First-principles data

r2SCAN predicts that titanium silicide (TiSi2) (Cmcm) (C49, axes ordered a < c < b, [100] uniaxial tension, transverse and shear stresses relaxed) (remark: past the first instability in r2SCAN) has a lowest vibrational frequency of a small supercell strained 15% in tension (rigid translations removed, imaginary shown as negative) of -1.94 THz.
LDA gives perovskite SrHfO3 with 2 Gd for Sr and 1 Sr vacancy in 8 formula units (lowest arrangement found, stress-free, space group Pm, pseudocubic axes a ≤ b ≤ c) (remark: the same calculation in r2SCAN+rVV10 missed its lab check) a soft-mode frequency along the a axis of 87 cm-1, a polar soft-mode frequency ωSM along b of 133 cm-1, a soft-mode frequency ωs in the c direction of 267 cm-1, a relative weight of the soft mode in the phonon part of the permittivity (E ∥ a) of 0.18, a fractional soft-mode contribution to ε_ion along b of 0.10 and a soft-mode fraction of the ionic dielectric constant along c of 0.19.
optB88-vdW//rev-vdW-DF2 gives the elementary step CH2CH* → CH2C* + H* at the Hf/N-terminated (100) surface of HfN (remark: the same calculation in rev-vdW-DF2 missed its lab check) a transition-state energy relative to the adsorbed reactant of 1.30 eV.
rev-vdW-DF2 gives solid Cr(C10H9)2 (C10H9 has SMILES Cc1ccc2cccc[c-]12) (crystal of discrete molecules packed in P21/c, 4 f.u. in the primitive cell) (remark: this method missed its lab check on differences between like compounds; this functional's sublimation energies depend on the pseudopotentials) a static energy of sublimation ΔE_sub, phonons and molecular vibrations excluded of 124.3 kJ/mol, a heat of sublimation at 298 K (approximated as static energy − 2RT) of 119.4 kJ/mol, an E(unrelaxed isolated molecule) − E(crystal per molecule) of 125.8 kJ/mol and a negative of the monomer deformation energy in the crystal (−E_def) of -1.5 kJ/mol.
r2SCAN predicts that a lead-for-gallium substitution in monoclinic Ga2O3 (Ga site, CN = 6 (O), d_avg = 2.00 Å, M = 1 μB (q = 0), 0 μB (q = -1)) (remark: one charge is never the lowest (negative U); such values missed their lab check) has an E_rel (q = 0, from the q = -1 geometry) of 0.95 eV, a Huang–Rhys factor in charge state 0, starting from the geometry of charge state -1 of 22, an effective phonon energy at charge 0, 0/-1 configuration coordinate of 35 meV, an E_rel (q = -1, from the q = 0 geometry) of 0.84 eV, a Huang–Rhys factor in charge state -1, starting from the geometry of charge state 0 of 20 and an effective phonon energy at charge -1, 0/-1 configuration coordinate of 34 meV.
RPBE gives N at the Σ13 (510)[001] symmetric tilt grain boundary in bcc W (one solute atom per 0.77 nm²) (remark: only its sign in r2SCAN was checked against measurements) an effect of solute on work of separation, per solute atom, Rice-Wang (positive = cohesion-enhancing, negative = embrittling), without solute rearrangement to other surface sites of -1.26 eV.
r2SCAN+rVV10 gives the etch step (*Ge)SiF3 + HF(g) → *GeH + SiF4(g) (HF breaking the last Si-Ge back bond) on Ge(111) surface with each topmost Ge atom bonded to one H atom (1.25 nm² supercell) a change in zero-point energy from the adsorbed reactant to the transition state of -0.11 eV, a transition-state ZPVE relative to that of the separated reactants of -0.06 eV, a vibrational zero-point correction to ΔE_ads of the unreacted molecule of 0.06 eV and a zero-point correction ΔE_ZPE to the energy of reaction from isolated reactants to isolated products of 0.02 eV.
r2SCAN+rVV10 predicts that titanium cluster containing 3 atoms, supported on platinum(111) (lowest-energy flat-lying configuration) has a d_min(Ti-Ti) in the cluster of 3.40 Å, a d_min(Pt_surf) of 2.27 Å, a Σq_Bader over the cluster atoms of 3.89 e, a net spin magnetisation of the cluster by Hirshfeld partitioning of 0.6 Bohr magnetons and a metal–support adhesion energy of the whole cluster, with the free cluster held in its adsorbed shape (positive if bound) of 15.83 eV.